Computed values

Calculations on orthorhombic BiAuO2 [No. 19] with r2SCAN with the gap of HSE06, with independent particles yield an extinction coefficient k of the film at 248 nm of 1.63 and a 248 nm refractive index (RI) of the film of 2.84.
Calculations on tetragonal Ca4LaBiTe4 [No. 87] with r2SCAN with the gap of HSE06, with independent particles yield an extinction coefficient k of the film at 248 nm of 1.56 and a 248 nm refractive index (RI) of the film of 2.69.
Calculations on Zr10Al9C16 [P63/mmc] with r2SCAN, with independent particles yield an extinction coefficient k of the film at 248 nm of 1.59 and a 248 nm refractive index (RI) of the film of 2.78.
With r2SCAN+D4, with independent particles, we obtain for orthorhombic VW2B3 [No. 63] an extinction coefficient k of the film at 248 nm of 2.40 and a 248 nm refractive index (RI) of the film of 2.78.
Calculations on monoclinic Cu3Co2AlO6 [No. 12] with r2SCAN+U with the gap of HSE06, with independent particles yield an extinction coefficient k of the film at 248 nm of 1.77 and a 248 nm refractive index (RI) of the film of 2.71.
Calculations on orthorhombic HfTaNbON4 [No. 36] with r2SCAN with the gap of HSE06, with independent particles yield an extinction coefficient k of the film at 248 nm of 1.76 and a 248 nm refractive index (RI) of the film of 2.91.
Calculations on tetragonal InBi [No. 129] with r2SCAN+rVV10, with independent particles yield an extinction coefficient k of the film at 248 nm of 2.90 and a 248 nm refractive index (RI) of the film of 0.94.
Calculations on monoclinic Mg3TiVN5 [No. 4] with r2SCAN with the gap of HSE06, with independent particles yield an extinction coefficient k of the film at 248 nm of 1.28 and a 248 nm refractive index (RI) of the film of 3.03.
With r2SCAN with the gap of HSE06, with independent particles, we obtain for monoclinic Pt3P3S3Cl [No. 9] an extinction coefficient k of the film at 248 nm of 1.82 and a 248 nm refractive index (RI) of the film of 2.74.
Calculations on triclinic Cu4Si2SeS5 [No. 1] with r2SCAN with the gap of HSE06, with independent particles yield an extinction coefficient k of the film at 248 nm of 1.56 and a 248 nm refractive index (RI) of the film of 2.79.
Calculations on monoclinic MnAl6C5 [No. 13] with r2SCAN with the gap of HSE06, with independent particles yield an extinction coefficient k of the film at 248 nm of 1.07 and a 248 nm refractive index (RI) of the film of 3.34.
Calculations on YSc2Au6 [Immm] with r2SCAN, with independent particles yield an extinction coefficient k of the film at 248 nm of 2.08 and a 248 nm refractive index (RI) of the film of 2.39.
Calculations on rhombohedral Ta3Si2N6 [No. 166] with r2SCAN+D4, with independent particles yield an extinction coefficient k of the film at 248 nm of 1.10 and a 248 nm refractive index (RI) of the film of 2.43.
With r2SCAN+rVV10, with independent particles, we obtain for monoclinic AgAuIn2Te2Se2 [No. 5] an extinction coefficient k of the film at 248 nm of 1.72 and a 248 nm refractive index (RI) of the film of 2.53.
With r2SCAN+U with the gap of HSE06, with independent particles, we obtain for rhombohedral Cu4Co3AlO8 [No. 166] an extinction coefficient k of the film at 248 nm of 1.71 and a 248 nm refractive index (RI) of the film of 2.77.
Calculations on CsRbMgCd2Te4 [Ima2] with r2SCAN+rVV10 with the gap of HSE06, with independent particles yield an extinction coefficient k of the film at 248 nm of 1.69 and a 248 nm refractive index (RI) of the film of 2.81.
With r2SCAN, with independent particles, we obtain for cubic Gd3ZnO [No. 221] an extinction coefficient k of the film at 248 nm of 1.65 and a 248 nm refractive index (RI) of the film of 1.77.
Calculations on Hf4AsN4Br2 [P63/mmc] with r2SCAN+D4, with independent particles yield an extinction coefficient k of the film at 248 nm of 1.44 and a 248 nm refractive index (RI) of the film of 2.82.
With r2SCAN+D4, with independent particles, we obtain for Hf2C [R-3m] an extinction coefficient k of the film at 248 nm of 1.84 and a 248 nm refractive index (RI) of the film of 2.29.
Calculations on orthorhombic Ca2La2Ag2Se3S3 [No. 31] with r2SCAN with the gap of HSE06, with independent particles yield an extinction coefficient k of the film at 248 nm of 1.62 and a 248 nm refractive index (RI) of the film of 2.71.
Calculations on rhombohedral WMoO6 [No. 146] with r2SCAN+U with the gap of HSE06, with independent particles yield an extinction coefficient k of the film at 248 nm of 1.60 and a 248 nm refractive index (RI) of the film of 3.30.